Computed values

r2SCAN predicts that Cl_O in lead zirconate titanate 50/50 in No. 160 (at the 9b lattice site, whose 1 titanium and 1 zirconium neighbours lie at a mean distance of 2.05 Å) has a distance from the Cl atom to its nearest neighbour, Ti (charge +1) of 2.35 Å and a displacement of the Cl atom from the lattice site (charge +1) of 0.26 Å.
HSE06 predicts that Cl_i in tausonite (strontium titanium trioxide) (remark: the guest may have taken a host atom's site) has a distance from the Cl atom to its nearest neighbour, Ti (charge +1) of 2.31 Å and a distance from the Cl atom to its nearest neighbour, Ti (charge -1) of 2.35 Å.